With evGW0 from PBE, we obtain for Cd2OCl2 (P-3m1) a minimum vertical QP gap in eigenvalue-only self-consistent GW with fixed W (evGW0) of 2.94 eV. Calculations on the (001) surface of C49 HfSi2 (Cmcm) with GGA-PBE yield a workfunction of 4.28 eV. When HfSi2 (Cmcm) is measured, the work function is 4.51 eV (298 K). With VASP (PBEsol), we obtain for Ge, doped with 10^20.55 cm⁻³ B, grown at 900 °C (remark: an upper limit) a common logarithm of the compensating charge per cubic centimetre of 12. Calculations on an annealed (750 °C, 0.2 s) Ge stack of 30 nm with Ga at 1×10²⁰ per cm³ atop a substrate with P at 1×10¹⁷ per cm³ with VASP (LDA) yield an activated dopant concentration at the surface of 9.99 10¹⁹ cm⁻³. Calculations on lanthanum nickel gallium germanide (La2Ni2GaGe3) (Amm2) with DFT-LDA yield an E_f of -0.80 eV per atom. With r²SCAN+rVV10, we obtain for CaCsO4P (P6_3) a calculated density of 3.38 g/cm³, a ΔE vs. competing phases of 70 meV/atom and an atomization energy per atom of 5.40 eV per atom. With r²SCAN+rVV10, we obtain for cassiterite (O2Sn) a calculated density of 6.95 g/cm³ and an atomization energy per atom of 5.01 eV per atom. In experiments on O2Sn (P42/mnm), the density is 7 g/cm³ (288 to 298 K) and the cohesive energy is 1381.1 kJ/mol (atomisation enthalpy at 298 K). Calculations on Heusler GaNi2Zr with r²SCAN yield a total magnetic moment per atom of 0.00 μB/atom. With our DFT code (PBEsol), we obtain for SiO2: α-quartz with 1 O and 1 P added, and 1 Si removed, in charge state +1, structure 6255d0 an energy relative to the starting structure of -0.02 eV. With VASP (PBEsol), we obtain for ZnTe grown in a hydrogen ambient (10^−1 bar, 830 °C, anion share 0.67) with P at a doping level of 10^20.15 cm⁻³ and given a post-growth anneal at 450 °C a log₁₀ of the hole density in cm⁻³ of 20.15, a log₁₀(solubility/cm⁻³) of 19.77 and a μ − μ_sat of 0.189 eV. Calculations on the (101) surface of CaDySi (Pnma) with r²SCAN yield a surface energy of 0.81 J/m². With GGA-PBE, we obtain for Ag–Sb alloy (Sb content: 0.12%, crystallite size: 80 nm, grain boundary type: Σ5(100) twist) a seg. energy of -0.0260 eV.